Formula & Method & Remark & Thermochemical threshold at 0 K [eV] \\
\hline
gas-phase ion-pair formation e⁻ + YH(OMe)2 → YH(OMe)⁺ + OCH3⁻ + e⁻ & B2GP-PLYP-D3(BJ)//ωB97X-D3(BJ) & not checked against measurements & 9.19 \\
gas-phase dissociative ionization e⁻ + W(SiMe3)F5 → WF5 + SiMe3⁺ + 2 e⁻ & B2GP-PLYP-D3(BJ)//ωB97X-D3(BJ) & not checked against measurements & 8.22 \\
the gas-phase dissociative electron attachment e⁻ + Rh(C5Me5)(C2H4) → Rh(C2H4) + C5Me5⁻ & ωB97M-V//ωB97X-D3(BJ) & not checked against measurements & 1.88 \\
gas-phase dissociative ionization e⁻ + InH2(NEtMe) → InH(NEtMe)⁺ + H + 2 e⁻ & B2GP-PLYP-D3(BJ)//ωB97X-D3(BJ) & not checked against measurements & 9.13 \\
the gas-phase ion-pair formation e⁻ + AlMe2(NHtBu) → AlMe2⁻ + NHtBu⁺ (rearranged) + e⁻ & PBE0-D3(BJ)//ωB97X-D3(BJ) & not checked against measurements & 8.32 \\
reaction TiCl(NH$_{2}$)(g) + e⁻ → Ti(NH$_{2}$)⁺(g) + Cl(g) + 2e⁻ & CCSD(T)//ωB97X-D3(BJ) & not checked against measurements & 11.46 \\
the gas-phase dissociative ionization e⁻ + AlH2(OSiMe3) → AlH(OSiMe3)⁺ (rearranged) + H + 2 e⁻ & CCSD(T)//ωB97X-D3(BJ) & not checked against measurements & 10.11 \\
electron-induced dipolar dissociation of gaseous IrOBr$_{3}$ into Br⁻ and IrOBr$_{2}$⁺ & ωB97M-V//ωB97X-D3(BJ) & not checked against measurements & 7.85 \\
capture of a free electron by vapor-phase PdO(OH) with dissociation to PdO⁻ + OH & ωB97M-V//ωB97X-D3(BJ) & not checked against measurements & 1.12 \\
the gas-phase dissociative ionization e⁻ + IrCp(CO)(NH3) → Ir(CO)(NH3) + Cp⁺ + 2 e⁻ & ωB97M-V//ωB97X-D3(BJ) & not checked against measurements & 11.25 \\
gas-phase dissociative ionization e⁻ + Ga(allyl)Me → Ga(allyl) + CH3⁺ + 2 e⁻ & r²SCAN-D4//ωB97X-D3(BJ) & not checked against measurements & 11.26 \\
gas-phase electron-impact dissociative ionization SiOF$_{2}$ + e⁻ → O⁺ + SiF$_{2}$ + 2e⁻ & PBE0-D3(BJ)//ωB97X-D3(BJ) & not checked against measurements & 18.94 \\
LiCl-loss channel in gas-phase electron ionization of (LiCl)2 yielding LiCl⁺ and 2 electrons & ωB97M-V//ωB97X-D3(BJ) & not checked against measurements & 11.82 \\
reaction TeBr$_{3}$(g) + e⁻ → TeBr$_{2}$⁺(g) + Br(g) + 2e⁻ & B2GP-PLYP-D3(BJ)//ωB97X-D3(BJ) & not checked against measurements & 9.62 \\
gas-phase dissociative ionization e⁻ + WF6(SMe2) → WF5(SMe2) + F⁺ + 2 e⁻ & B2GP-PLYP-D3(BJ)//ωB97X-D3(BJ) & not checked against measurements & 21.23 \\
gas-phase dissociative ionization e⁻ + Sn(allyl)Me3 → SnMe3 + allyl⁺ + 2 e⁻ & B2GP-PLYP-D3(BJ)//ωB97X-D3(BJ) & not checked against measurements & 10.34 \\